According to dielectric-dependent range-separated hybrid r2SCAN, Ru_Hf in free-standing monolayer 1T-HfS$_2$ (remark: such values missed their lab check) has a transition level above valence band (+1/0) of 0.58 eV, a transition level below conduction band (+1/0) of 2.48 eV, a transition level relative to the vacuum level (+1/0) of -6.92 eV, a transition level above valence band (0/-1) of 1.38 eV, a transition level below conduction band (0/-1) of 1.68 eV and a transition level relative to the vacuum level (0/-1) of -6.12 eV.